Calculated properties

* aqueous conversion of [VO(C2H4NO2)(H2O)3]⁺ (distorted octahedral, doublet, ligand bound by 1 amine N and 1 carboxyl O) to [VO(C2H5NO2)(OH)(H2O)3]⁺ (octahedral, doublet, ligand bound by 1 carboxyl O, protonated at amine N), balanced by liquid water; ligand, in any protonation state: glycinate: ωB97M-V/SMD//B3LYP-D4 with no outer waters (remark: not checked against measurements) standard Gibbs energy change at 25 °C 23.4 kJ/mol
* the aqueous conversion of [Zr(H3SiO4)2(OH)3(H2O)]⁻ (distorted octahedral, singlet, ligand bound by 2 O, protonated at O ×6) to [Zr(H3SiO4)2(OH)3]⁻ (trigonal bipyramidal, singlet, ligand bound by 2 O, protonated at O ×6), balanced by liquid water; ligand, in any protonation state: silicate: PBE0-D3(BJ)/SMD//B3LYP-D4 with no outer waters (remark: not checked against measurements) standard Gibbs energy change at 25 °C -3.3 kJ/mol
* aqueous conversion of [Ni(C2H3O2)3(H2O)3]⁻ (octahedral, triplet, ligand bound by 3 carboxyl O) to [Ni(C2H3O2)3(H2O)2]⁻ (octahedral, triplet, ligand bound by 4 carboxyl O), balanced by liquid water; ligand, in any protonation state: acetate: ωB97M-V/SMD//B3LYP-D4 with no outer waters (remark: not checked against measurements) standard Gibbs energy change at 25 °C -2.6 kJ/mol
* the aqueous conversion of [Y(C2H5O7P2)(H2O)6] (square antiprismatic, singlet, ligand bound by 2 phosphoryl O, protonated at alcohol O and phosphoryl O) to [Y(C2H5O7P2)(H2O)6] (dodecahedral, singlet, ligand bound by 2 phosphoryl O, protonated at alcohol O and phosphoryl O), ligand, in any protonation state: 1-hydroxyethane-1,1-diphosphonate: ωB97M-V/SMD//B3LYP-D4 with 12 explicit outer waters and a learned potential's vibrations (remark: not checked against measurements; unsure by about 10 kJ/mol) standard Gibbs energy change at 25 °C 11.0 kJ/mol